First-principles data

formula	method	remark	result
amorphous Sb45Se55	r2SCAN+rVV10	a learned potential made the glass	mass density 5.269 g/cm³; Young's modulus E 19.0 GPa; ⟨CN⟩ 2.57; average bond length 2.669 Å; formation energy relative to the pure elements -0.155 eV atom⁻¹
Si–Al–B–Mg–O glass (24.8 at.% Si, 5.3 at.% Al, 3.5 at.% B, 1.8 at.% Mg and 64.6 at.% O)	r2SCAN+rVV10	a learned potential made the glass	mass density 2.211 g/cm³; Young's modulus E 62.4 GPa; average coordination number of the cations 3.95; average bond length 1.648 Å; formation energy relative to the pure elements -2.93 eV atom⁻¹
amorphous Ta45Si35Y20 oxynitride with 40% N	a learned potential	-	mass density 5.943 g/cm³; number density n 72.93 atoms/nm³; average coordination number of the cations 5.158
amorphous Ta61Ge39 oxide	r²SCAN	a learned potential made the glass	εs 12.5
Ti28.3Bi3.3W1.7O66.7 glass	r²SCAN	a learned potential made the glass	εs 29.4
amorphous Si40Se32S28	r2SCAN with HSE06's shift	a learned potential made the glass; this method failed a lab check: Tauc gap, between like materials	theoretical Tauc optical gap 2.71 eV
Zr–Ti–Ba–O glass (18 at.% Zr, 11.3 at.% Ti, 6 at.% Ba and 64.7 at.% O)	r²SCAN	a learned potential made the glass	εs 21.5
amorphous Sb5Te82Se13	r2SCAN+rVV10	a learned potential made the glass	mass density 5.622 g/cm³; Young's modulus E 18.2 GPa; ⟨CN⟩ 2.26; average bond length 2.793 Å; formation energy relative to the pure elements 0.0929 eV atom⁻¹